Calculated properties

According to r²SCAN, H interstitial near the amorphous HfO2/amorphous InGa3Zn2O8 interface (1.2 Å inside a-InGa3Zn2O8 from interface 2, coordinated by 1 O (q = +1) or 2 Zn (q = -1)) (remark: one site in one model; one charge is only metastable; the glass itself may hold the carrier; not converged with the cell's size; the same calculation in HSE06 missed its lab check) has a transition level above valence band of amorphous InGa3Zn2O8 (+1/-1) of 2.53 eV.